Calculations on a Zn atom (bonded to 4 O; 3.38 Å from the defect) at an O vacancy holding two H (charge 0; as two H on metals; the missing O was bonded to 3 In and 1 Zn; nearest metals In at 2.1 Å, In at 2.3 Å, Zn at 2.3 Å, In at 2.4 Å and Zn at 2.9 Å) in amorphous InGaZnO4 with LAK on r2SCAN geometries (remark: such values missed their lab check; a learned potential made the glass; includes a lasting rearrangement of the glass) yield a quadrupole coupling C_Q of ⁶⁷Zn of 22.1 MHz.